First-principles data

AlZnNi₃Sr in P2/m | r²SCAN | room-temperature resistivity: 18.7 μΩ cm
Sc₃S₄ in I4/mmm, +1.6% biaxial strain in the (100) plane, other dimensions held | r²SCAN | room-temperature resistivity: 31.1 μΩ cm
HfCoGa5 in P4/mmm | GGA-PBEsol | room-temperature resistivity: 15.7 μΩ cm
Sc3ZnAl3Ge2 in P-62m | r²SCAN | room-temperature resistivity: 42.3 μΩ cm